Simulation summary

- (010) YF3, ligand transfer F* + Sn(acac)2 → acac* + SnF(acac), which hands acac to a top Y atom (originally bonded to 8 F), surface area of 1.66 nm² per cell: ωB97M-V//r²SCAN+rVV10 (remark: not checked against measurements) adsorption energy E_ads prior to reaction, with negative values for exothermic adsorption -1.23 eV, ΔE_r from isolated reactants to desorbed products -0.16 eV, reaction energy from the separated reactants to the adsorbed products, before desorption -1.49 eV, ΔE_des of the gaseous product 1.33 eV, reaction energy from the separated reactants to the separated products, in the surface's lowest form found -0.33 eV